Computed values

[HSE06 hybrid DFT] RbCaCO3F (11-20) [P-6m2], 10.2 Å slab: calculated band gap = 5.43 eV
[DFT (PBEsol)] CdZnTe2 (cadmium zinc telluride) [P1], neutral Zn monovacancy (site 2 of 4), 32 atoms per supercell, pure elements as reference: formation enthalpy = 2.21 eV
[TM] Rh2Ni2AsP [P4mm], Cu substituting for Rh (next to 1 P), 1 in 8 (remark: doubtful: the cell isn't fully relaxed): substitutional energy = 1.80 eV
[r2SCAN meta-GGA] La2GaAl4Si (lanthanum gallium aluminum silicide) [Amm2] (remark: doubtful: the k-mesh, or the interpolation on it, may be too coarse): lattice parameter along the a axis = 4.500 Å, unit-cell edge length b = 6.655 Å, c = 11.54 Å
[r2SCAN meta-GGA] Ti3Cu intermetallic [P4/mmm]: enthalpy of formation = -0.06 eV atom⁻¹
[vdW-DF-cx] Sc4HfN5 (scandium hafnium nitride) [Immm], B substitutional on N (site 3 of 3), B doping level: 20%: DOS within ~0.4 eV of E_F = 0.299 states/eV per atom
[r2SCAN meta-GGA] cubic strontium ferrate(IV), Ru substitutional on Sr, 1 in every 8 substituted: DOS within ~0.4 eV of E_F = 0.219 states/eV per atom, spin polarization near E_F = 1.18 %, net spin magnetisation per cell = 32.91 Bohr magnetons, maximum local spin moment = 3.553 Bohr magnetons
[PBEsol+DMFT] RuWO5 (ruthenium tungsten oxide) [Pmma]: maximum long-time d-shell magnetic moment in the paramagnetic phase = 0.150 Bohr magnetons, maximum equal-time d-shell moment = 1.502 Bohr magnetons
[WC] MoNi2 intermetallic, (001)-cut slab, ~8 Å slab cut parallel to the {0001} planes of the hexagonal parent structure: DOS within ~0.2 eV of E_F = 0.938 states/eV per atom
[MS-PBEl] Cd2Si [Fm-3m]: reflectivity at 589 nm = 56.94 %, imaginary part of the refractive index at 589 nm = 3.458, imaginary part of the refractive index at 193 nm = 1.961
[BEEF-vdW] Y4SbAsSe2 [P2/m]: DOS within ~0.4 eV of E_F = 0.380 states/eV per atom
[r2SCAN meta-GGA] YScN2 [C2], P substituting for N (site 1 of 3), 1 in 24: lattice parameter along the a axis = 5.828 Å, unit-cell edge length b = 10.06 Å, c = 5.825 Å, average distance from the dopant site to its 6 nearest neighbors = 2.548 Å, change in average atomic volume = 2.606 %